DFT results

Ag2HgGeTe3S [Cm], S vacancy, in the growth that favours it most by r2SCAN+rVV10 with HSE06 band edges (remark: further charges may be stable) => defect formation energy at the valence band maximum (q = 0) 1.13 eV
Cr2C (dichromium carbide) [Pnnm, #58], pair of C_Cr and Cr_C antisite defects, charge: 0 by r²SCAN (remark: ends as another defect, in which an exchanged atom lies far from the site that it was given) => site-exchange energy for two neighboring atoms 6.10 eV
Pb3Yb5 [P63/mcm, #193], isolated Hf impurity by r²SCAN (remark: it replaces Yb) => dissolution enthalpy under solute-saturated conditions 0.78 eV, volume difference relative to the pure host -17.4 Å³ per solute atom
As12Sn3Sr14 [R3, #146], (10-11) surface, terminated by Sr over As, from the bulk band edges by HSE06 => electron affinity 2.49 eV
BaH2O10V2Zn3 [R-3m, #166], K_Ba, in the growth limit that most favours this defect by r2SCAN with HSE06 band edges (remark: further charges may be stable; By its imaginary polar vibration the perfect crystal would distort at 0 K, and these numbers are for the undistorted form) => defect formation energy at the valence band maximum (q = -1) 2.12 eV
zincblende Si0.5Ge0.5, F_i–F_i center, ordered alloy structure by HSE06 (remark: F_i–F_i(0) can rearrange into a lower defect; F_i(+1) can rearrange into a lower defect; F_i can rearrange into a lower defect) => association energy (Fermi energy at the valence band edge, isolated defects minus complex) 0.41 eV
InGaZnO4 (IGZO) [P2/m, #10], V_Ga–Li_Zn center, ordered alloy structure by r²SCAN (remark: the host may rearrange around Li_Zn–v_Ga(+2); the host may rearrange around Li_Zn–v_Ga(+1); Li_Zn–v_Ga can rearrange into a lower defect) => trap level Et − Ev (+2/+1) -0.17 eV
CInZr3 [Cmcm, #63], (011) surface, terminated by Zr over Zr and Zr by r²SCAN => vertical relaxation of surface zirconium (negative towards the centre of the slab) -0.24 Å
La4Zr3O12 [P1], La vacancy, site 1a at 0.1 0.27 0.57 by r2SCAN with HSE06 band edges (remark: further charges may be stable) => zero-phonon line for electron capture in charge state -1 3.13 eV, relaxation energy for electron capture in charge state -1 3.11 eV
OSc3 [P63/mcm, #193], (11-21) surface, terminated by Sc over 2 Sc by r²SCAN => work function Φ 3.47 eV
CaClHS [C2/m, #12] by r2SCAN+rVV10 => monolayer EA 1.61 eV, layer thickness between outermost atomic planes 5.32 Å, basal spacing of the crystal 6.02 Å, d_min (interlayer, atom to atom) 2.57 Å
C22H34Co2N2O20 [P-1, #2], (10-1) surface, terminated by H over CO and O and, on the other side, terminated by CoO2 over H by r2SCAN+rVV10 => average surface energy 0.54 J/m², energy of the lowest unoccupied surface state below the CBM 0.74 eV, mean surface stress (fxx + fyy)/2 (tension positive) 0.1 N/m